[PBEsol ΔSCF on r²SCAN geometries] bixbyite Y₂O₃, defect pair of Al on the Y site and N on the O site, charge +3, on the Y site with 6 O at 2.25 to 2.33 Å, atom: N with 2 O at 1.48 to 1.51 Å, 1 Al at 1.91 Å and 2 Y at 2.65 to 2.88 Å, part of the defect (remark: such values missed their lab check): N 1s binding energy minus that of nitrogen substituting for oxygen in charge state -1 = 7.16 eV